Computed values

r2SCAN+rVV10 gives Cs2Cu2PdBr6 (cesium copper palladium bromide) (space group C2/m, #12) a m_e* of 2.40 m0. DFT-r2SCAN gives CoNi2B (cobalt nickel boride) (space group Cmcm, #63) an elastic stiffness constant C11 of 268 GPa, an elastic stiffness constant C12 of 213 GPa, an elastic stiffness constant C13 of 196 GPa, an elastic stiffness constant C22 of 346 GPa, an elastic stiffness constant C23 of 162 GPa and an elastic stiffness constant C33 of 347 GPa. DFT-r2SCAN predicts that the Sr-Au-Sn compound Sr2Au2Sn (space group Immm, #71) has a density of states at the Fermi level of 0.26 per eV per atom. DFT-r2SCAN predicts that the Ta-Ni-Ru-Zn compound TaNiRuZn (space group F-43m, #216) has a mean Bader atomic volume of tantalum of 13.3 Å3, a mean Bader atomic volume of nickel of 12.9 Å3, a mean Bader atomic volume of ruthenium of 17.7 Å3 and a mean Bader atomic volume of zinc of 11.4 Å3. r2SCAN+rVV10 gives BaAu2SnSeS3 (space group P1) a principal EFG component V_zz at the Ba site of -6.21 ×10²¹ V/m², a Ba-site field-gradient asymmetry parameter of 0.75, a magnitude of C_Q(Ba) of 35.5 MHz, a highest nuclear quadrupole resonance frequency of barium of 19.3 MHz, a principal EFG component V_zz at the Sn site of -1.74 ×10²¹ V/m² and a Sn-site field-gradient asymmetry parameter of 0.93. DFT-r2SCAN gives Pd3Zn2Si (palladium zinc silicide) (space group Cmmm, #65) a number of electrons in occupied 4d states per Pd atom of 9.4, a centre of gravity of the occupied Pd 4d states with respect to the Fermi energy of -3.83 eV, a number of electrons in occupied 3d states per Zn atom of 10, a centre of gravity of the occupied Zn 3d states with respect to the Fermi energy of -7.70 eV, a number of electrons in occupied 3p states per Si atom of 3.0 and a centre of gravity of the occupied Si 3p states with respect to the Fermi energy of -4.73 eV. DFT-r2SCAN gives Ti5Ga11 (space group P4mm) a R at λ = 450 nm of 55 %, a R at λ = 550 nm of 54 %, a R at λ = 633 nm of 55 % and a R at λ = 650 nm of 55 %. DFT-r2SCAN gives Nb2Ge (niobium germanide) (space group I4/mcm, #140) an interband part of Im ε(ω) at a photon energy of 0.5 eV of 79, an interband part of Im ε(ω) at a photon energy of 0.75 eV of 50, an interband part of Im ε(ω) at a photon energy of 1 eV of 32, an interband part of Im ε(ω) at a photon energy of 1.25 eV of 27, an interband part of Im ε(ω) at a photon energy of 1.5 eV of 29 and an interband part of Im ε(ω) at a photon energy of 2 eV of 25. r2SCAN+U+rVV10 predicts that CsMgCrCl6 (cesium magnesium chromium chloride) (space group P312, #149) has a number of electrons in occupied 5p states per Cs atom of 6.0, a centre of gravity of the occupied Cs 5p states with respect to the top of the valence band of -6.25 eV, a number of electrons in occupied 3d states per Cr atom of 4.4, a centre of gravity of the occupied Cr 3d states with respect to the top of the valence band of -1.90 eV, a number of electrons in occupied 3p states per Cl atom of 5.6 and a centre of gravity of the occupied Cl 3p states with respect to the top of the valence band of -1.68 eV. r2SCAN+U predicts that La3VO6 (lanthanum vanadium oxide) (space group Cmc21, #36) has a m_e* of 2.40 m0. DFT-r2SCAN gives BaCo2AsP (space group I4mm, #107) a principal EFG component V_zz at the P site of 0.81 ×10²¹ V/m² and a P-site field-gradient asymmetry parameter of 0.00. DFT-r2SCAN predicts that La4CoRu3Si4 (lanthanum cobalt ruthenium silicide) (space group P-4m2, #115) has a L* of 74, a colour parameter a* of -3, a CIELAB b* (+ yellow, − blue) of 5 and a C* (CIELAB color) of 6. r2SCAN+rVV10 predicts that Bi4SeS2 (space group R-3m, #166) has a L* of 73, a colour parameter a* of -1, a CIELAB b* (+ yellow, − blue) of -8 and a C* (CIELAB color) of 8. r2SCAN+rVV10 predicts that CH6N2OS (space group P21/c) has a mean atomic volume of 9.3 A^3/atom. DFT-r2SCAN predicts that SrPdZn2Sn (space group Imm2) has a magnitude of C_Q(Pd) of 108 MHz, a highest nuclear quadrupole resonance frequency of palladium of 31.1 MHz, a principal EFG component V_zz at the Sn site of 8.19 ×10²¹ V/m² and a Sn-site field-gradient asymmetry parameter of 0.35. DFT-r2SCAN gives the Ca-Ag-Zn compound Ca2Ag5Zn5 (space group Pmmm, #47) a modulus of rigidity (G) of 30.1 GPa, a Young's modulus of 79.7 GPa, a Poisson's ratio (μ) of 0.32, a ρ_calc of 6.97 g/cc, a modulus of hydrostatic compression of 74.9 GPa and a universal anisotropy index (5G_V/G_R + K_V/K_R − 6) of 0.10.